1. CeAuOS (Cmme, no. 67): DFT-PBEsol (remark: doubtful) density of states within about 0.2 eV of the Fermi level 1.734 states/eV per atom
2. Hg2ZnSb2 (P3m1, no. 156), +1% biaxial strain in the (0001) plane, other dimensions held: PBEsol+D3(BJ) density of states within about 0.2 eV of the Fermi level 0.436 states/eV per atom
3. Fe2Co2Al (R-3m, no. 166): DFT-PBEsol density of states within about 0.2 eV of the Fermi level 0.569 states/eV per atom, spin polarisation near the Fermi level -23.47 %, largest spin moment on one atom 2.396 μB, magnetocrystalline anisotropy (positive for an easy axis) 0.088 meV/atom, magnetocrystalline anisotropy per volume (positive for an easy axis) 1.267 MJ/m³, orbital moment of the most magnetic element 0.051 μB
4. LuNi4Ga2Al (R-3m): DFT (LDA) density of states within about 0.2 eV of the Fermi level 0.489 states/eV per atom
5. Nb4Mo3Ni2 (P-3m1, no. 164), on the lattice of Nb4Mo3Ru2: DFT (LDA) density of states within about 0.2 eV of the Fermi level 1.222 states/eV per atom
6. Ti3MoAl2 (P-3m1, no. 164), +1.5% uniaxial strain along [0001]: HSEsol (remark: doubtful: the average over energy may be far from the value at the Fermi level itself, and can even change the other way) density of states within about 0.2 eV of the Fermi level 0.218 states/eV per atom
7. TiRh2Al5 (Cm, no. 8): DFT-r2SCAN density of states within about 0.2 eV of the Fermi level 0.477 states/eV per atom
8. Ta3W3Mo2 (Cmm2): N12 density of states within about 0.2 eV of the Fermi level 0.628 states/eV per atom
9. HfZrSi2 (P4/mmm, no. 123), +3% uniaxial strain along [100]: DFT-PBEsol density of states within about 0.2 eV of the Fermi level 0.239 states/eV per atom, mean Fermi velocity 3.973 10⁵ m/s, energy relative to the unstrained cell 3.967 meV/atom, uniaxial stress, positive in tension 1.903 GPa
10. HfZrS3Te (P3m1, no. 156): DFT-HSE06 density of states within about 0.2 eV of the Fermi level 0.174 states/eV per atom
11. HfTi4W5 (P4/mmm, no. 123): DFT-PBEsol density of states within about 0.2 eV of the Fermi level 1.505 states/eV per atom, shear modulus (Hill average) 42.59 GPa, Young's modulus (Hill average) 119.2 GPa, elastic constant C11 242.2 GPa, elastic constant C12 163.5 GPa, elastic constant C13 181.6 GPa
12. ReCoIn (I4mm), on the lattice of MnCoIn: DFT-PBEsol density of states within about 0.2 eV of the Fermi level 1.109 states/eV per atom, mean Fermi velocity 2.457 10⁵ m/s
13. CeGd2In3 (P4/mmm, no. 123): PBEsol+U+SOC density of states within about 0.2 eV of the Fermi level 1.409 states/eV per atom, largest spin moment on one atom 7.054 μB, largest orbital moment on one atom, in size 0.401 μB
14. MnFe2Co4Ni2 (P3m1, no. 156), on the lattice of MnFe2Co4Pd2: DFT-r2SCAN density of states within about 0.2 eV of the Fermi level 0.783 states/eV per atom, spin polarisation near the Fermi level -60.64 %, largest spin moment on one atom 3.249 μB
15. PtAu4Zn4 (I4/mmm, no. 139): DFT (LDA) density of states within about 0.2 eV of the Fermi level 0.340 states/eV per atom
16. PdRu5Ge3 (Amm2, no. 38), on the lattice of PdPt5Ge3: DFT-r2SCAN density of states within about 0.2 eV of the Fermi level 0.987 states/eV per atom, spin polarisation near the Fermi level -4.16 %, largest spin moment on one atom 1.148 μB
17. NiAg6 (I4/mmm): DFT-PBEsol density of states within about 0.2 eV of the Fermi level 0.441 states/eV per atom, shear modulus (Hill average) 39.18 GPa, Young's modulus (Hill average) 106.7 GPa, Poisson's ratio (Hill average) 0.362, longitudinal speed of sound in a polycrystal 4.123 km/s, transverse speed of sound in a polycrystal 1.917 km/s
18. BiNi2GaO6 (R3, no. 146), -3.6% biaxial strain in the (11-20) plane: DFT-PBEsol density of states within about 0.2 eV of the Fermi level 0.379 states/eV per atom, spin polarisation near the Fermi level -17.32 %, largest spin moment on one atom 0.952 μB, energy relative to the unstrained cell 20.69 meV/atom, mean in-plane stress, positive in tension -9.037 GPa
19. PrRhSi (P4/nmm, no. 129), on the lattice of PrCoSi: HISS density of states within about 0.2 eV of the Fermi level 0.502 states/eV per atom, spin polarisation near the Fermi level 70.70 %, largest spin moment on one atom 2.079 μB
20. Sn2Te (P63/mmc): r2SCAN+SOC (remark: doubtful) density of states within about 0.2 eV of the Fermi level 0.582 states/eV per atom
21. Hf4Mo (Fmmm, no. 69): vdW-DF-cx density of states within about 0.2 eV of the Fermi level 1.429 states/eV per atom
22. CaAu5Si2 (Immm, no. 71), +0.5% uniaxial strain along [010]: HSE12s+SOC density of states within about 0.2 eV of the Fermi level 0.265 states/eV per atom
23. rock-salt NbC (Fm-3m, no. 225), -1.6% biaxial strain in the (110) plane: DFT (LDA) density of states within about 0.2 eV of the Fermi level 0.362 states/eV per atom, mean Fermi velocity 8.080 10⁵ m/s
24. Ti4FeAu3 (P4/mmm, no. 123), +0.75% biaxial strain in the (110) plane: DFT-PBEsol density of states within about 0.2 eV of the Fermi level 1.126 states/eV per atom, energy relative to the unstrained cell 0.883 meV/atom, mean in-plane stress, positive in tension 1.400 GPa